Simulation summary

We ran GGA-PBEsol on Al1 F4 Hg2 In1 [P1] (remark: doubtful) and found that its mean clamped-ion dielectric constant is 8.455 and its long-wavelength index of refraction (isotropic average) is 2.908.